First-principles data

Formula; Case; Theory; Remark; Result
amorphous InGaZnO4; "Zn atom (neighbours O at 1.91, 1.98, 1.98 and 2.09 Å; nearest metal Zn at 2.98 Å; 2.79 Å from the defect) at interstitial H (charge +1; as a hydroxyl; nearest metals In at 2.4 Å, In at 2.7 Å, Zn at 2.8 Å, Ga at 2.8 Å and In at 2.9 Å)"; r2SCAN ΔSCF; "not checked against measurements; a learned potential made the glass; without the cell's charged background, about 0.2 eV higher per unit of positive charge"; core-electron binding energy shift ΔCEBE of Zn 2p from the Zn mean in the defect-free film 0.17 eV
ZnO; zinc-site antimony, charge +3, atom: Zn with 3 O at 1.90 Å, 5.4 Å from the defect; r2SCAN ΔSCF; such values missed their lab check, which had only other elements; "Zn 2p core-level shift relative to the perfect crystal 1.66 eV; initial-state contribution to the Zn 2p core-level shift relative to the perfect crystal 1.82 eV; ΔEB(Zn 2p) due to final-state effects (vs. the pristine host) -0.16 eV"